First-principles data

According to ωB97M-V//r2SCAN+rVV10, the reaction GeH4(g) + Cl* → H* + GeH3Cl(g) (exchange with a surface group; the two bonds swap partners) at a surface Si atom on Si(001)-(2×1)-Cl surface with the in-plane lattice strained −3.0% from its unstrained value (2.22 nm² supercell) (remark: not checked against measurements) has an adsorption energy before reaction (negative if bound) of -0.16 eV, a reaction energy ΔE, separated reactants → separated products of 0.21 eV and an E$_{rxn}$ with the gaseous product still adsorbed, relative to the separated reactants of 0.29 eV.